Simulation summary

## chromium silicide CrSi2 (space group Fddd), +2% biaxial strain in the (001) plane
HSE results
cell length a: 4.411 Å
lattice constant b: 7.687 Å
c lattice constant: 8.256 Å
ρ_calc: 5.133 g cm⁻³
average nearest-neighbour interatomic distance: 2.423 Å
shortest bond length from Si to its first coordination sphere: 2.423 Å
measured: unstrained CrSi2 (C40, P6222): density 5 g/cm³ (pycnometry)

## zirconium tin platinum sulfide ZrSnPtS6 (space group P3m1), +2.25% shear strain between [1-100] and [0001]
PET-OMAD-S+D3(BJ) (machine-learned potential) results
remark: doubtful: it relaxed to a cell whose proportions differ from the given one's by over 8%; without LO-TO splitting
maximum zone-center phonon frequency (no LO-TO splitting): 360 cm-1

## AgCu4In intermetallic (space group F-43m)
r²SCAN results
electron-phonon coupling constant λ: 0.346
electron mean free path λ (300 K): 12.63 nm

## K2MoOF5 (space group I4mm)
optB88-vdW results
max. atomic spin moment ms: 0.815 μB

## CaLaRh2 (space group Fm-3m)
HSE results
near-Fermi-level density of states (DOS, window half-width ≈ 0.2 eV): 0.388 states/eV per atom
average Fermi velocity: 7.210 10⁵ m/s
shear modulus (VRH average): 18.46 GPa
E_Hill: 51.57 GPa
C11: 110.3 GPa
C12: 69.63 GPa

## MgHfPd2 (space group Fm-3m)
LDA results
near-Fermi-level density of states (DOS, window half-width ≈ 0.2 eV): 0.568 states/eV per atom
average Fermi velocity: 6.000 10⁵ m/s

## Li2HgBr4 (space group I-42m)
r²SCAN results
cell length a: 5.922 Å
c lattice constant: 11.68 Å
ρ_calc: 4.330 g cm⁻³
average nearest-neighbour interatomic distance: 2.549 Å
shortest bond length from Li to its first coordination sphere: 2.532 Å
largest Li–ligand distance in the first coordination shell: 2.532 Å

## MoRh2Al intermetallic (space group P4/mmm)
LDA results
remark: doubtful: it includes the strain energy of another functional's geometry
formation energy: -0.64 eV atom⁻¹

## GaBNAs (space group P-6m2), -3% biaxial strain in the (0001) plane
LC-ωPBE results
calculated Eg (direct): 4.218 eV

## silver copper sulfide Ag3CuS2 (space group R-3m)
HSE results
calculated Eg (direct): 2.571 eV
measured: Ag3CuS2 (jalpaite, I41/amd): band gap 1.05 eV (298 K, direct)

## Ti3Mo intermetallic (space group Imma)
HSE results
calculated energy gap: 0.00 eV

## MnRh (space group Pm-3m)
AM05 results
calculated energy gap: 0.00 eV

## MnSiO3 (space group R-3), +1.6% biaxial strain in the (0001) plane
HISS results
calculated Eg (direct): 6.621 eV
max. atomic spin moment ms: 4.370 μB
E(ε) − E(0): 7.801 meV atom⁻¹
average in-plane normal stress (+ tensile, − compressive): 8.214 GPa

## La2Rh3Al intermetallic (space group R-3m)
GGA-PBEsol results
C33: 241.7 GPa
C44: 24.42 GPa
orientationally averaged unscreened plasma frequency: 3.517 eV
basal-plane Drude plasma energy ħω_p: 3.331 eV
c-axis unscreened plasma energy: 3.861 eV
directionally averaged resistivity–mean free path product: 19.35 10⁻¹⁶ Ω m²

## molybdenum tin oxide MoSnO4 (space group P2_13)
r²SCAN results
electron band mass: 4.93 m_0

## MgCdSSe (space group P3m1)
GGA-PBEsol results
lowest optical phonon frequency at Γ (imaginary shown as negative): 56.67 cm-1
mean phonon thermal conductivity κph at a temperature of 300 K: 8.325 W m-1 K-1
in-plane (⊥ c) lattice thermal conductivity at 300 K: 9.261 W m-1 K-1
lattice thermal conductivity in the c direction at 300 K: 6.451 W m-1 K-1
average lattice thermal conductivity of the isotopically pure crystal at 300 K: 8.569 W m-1 K-1

## Zn2PBr (space group I-42d)
r2SCAN+rVV10 results
mean atomic volume: 23.0 Å^3/atom

## SnPbGe3Si3 (space group Pm), +1.6% biaxial strain in the (001) plane, other dimensions held
PBEsol0 results
calculated Eg (direct): 0.825 eV
E(ε) − E(0): 7.982 meV atom⁻¹
average in-plane normal stress (+ tensile, − compressive): 3.096 GPa

## Fr2CuAgTiTe4 (space group C222)
mBEEF results
formation energy: -0.83 eV atom⁻¹

## HfTa3CN3 (space group P3m1)
GGA-PBEsol results
bulk modulus B: 332 GPa

## ordered Sc0.2Al0.4Ga0.4N (space group R3m)
r2SCAN+D3(BJ) results
formation energy: -1.26 eV atom⁻¹

## indium gallium phosphide In3Ga4P7 (space group R3m), on the lattice of In3Ga4As7
HISS results
calculated energy gap: 1.32 eV

## ordered HfSnSe1.5S2.5 (space group Cm)
PBEsol0 results
remark: doubtful: it includes the strain energy of another functional's geometry
HfSnS4–HfSnSe4 mixing energy (P3m1 endmembers as reference): -5.078 meV atom⁻¹

## ordered Mg0.4Zn0.6Se (space group R3m)
GGA-PBEsol results
mean atomic volume: 23.8 Å^3/atom